Simulation summary

rearranged form of amorphous Al2O3 with F, then modified (O replaced by 2 F: 0.9 per nm²), recoil ejection of AlF from the surface, kick along the outward normal to the group AlF as a whole with ligands that it shared with its neighbours, which has 3 Al-O, 1 Al-F and 1 F-Al bonds to the surface and whose Al lies 3.95 Å below the highest atom, 1.11 nm² cell at 0 K, one trajectory after a recoil of 27.5 eV
functional: r²SCAN molecular dynamics
remark: a learned potential made the glass
force pulling the AlF back (at 56.03 fs): 1.50 eV/Å
force pulling the AlF back (at 69.13 fs): 1.09 eV/Å
force pulling the AlF back (at 82.38 fs): 0.89 eV/Å
force pulling the AlF back (at 97.37 fs): 0.54 eV/Å
force pulling the AlF back (at 114.3 fs): 0.29 eV/Å

F/Al(100) at a coverage of 0.8 atoms/nm², recoil ejection of AlF from the surface, kick along the outward normal to the group AlF as a whole with ligands that it shared with its neighbours, which has 8 Al-Al and 1 F-Al bonds to the surface and whose Al lies 1.16 Å below the highest atom, 1.27 nm² cell at 0 K, one trajectory after a recoil of 3.124 eV
functional: r²SCAN molecular dynamics
force pulling the AlF back (at 161.05 fs): 0.25 eV/Å